First-principles data

formula	system	method	remark	result
H-covered Si(111) with one adatom bound to each topmost Si	etch step (*Si)GeH2Cl + H2O(g) → *SiH + GeH2Cl(OH)(g) (H2O breaking the last Ge-Si back bond), 1.15 nm² supercell	transition-state theory on RPBE//r2SCAN+rVV10	r2SCAN+rVV10 missed its lab check on barriers; a lower path may exist	log10 of the rate of crossing the barrier in s⁻¹ (from the gas at 1 Torr, per free site, 25 °C) -26.8; log10 of the rate of crossing the barrier in s⁻¹ (from the gas at 1 Torr, per free site, 250 °C) -14.4; log10 of the rate of crossing the barrier in s⁻¹ (from the gas at 1 Torr, per free site, 600 °C) -7.7
NH2/NH-terminated β-Si3N4(0001) (6.0 and 6.0 nm⁻², respectively)	reaction N-H* + BEt3 → N-BEt2* + C2H6 (first ligand exchange), 1.50 nm² surface cell	HSE06-D3(BJ)//r2SCAN+rVV10 with a ωB97M-V cluster correction	r2SCAN+rVV10 missed its lab check on barriers	activation barrier (from the adsorbed state) 1.72 eV; transition-state energy (relative to the separated reactants) 0.70 eV; reverse barrier (from the adsorbed products) 2.48 eV; overall barrier (largest rise from any state to a later one, desorption included) 1.72 eV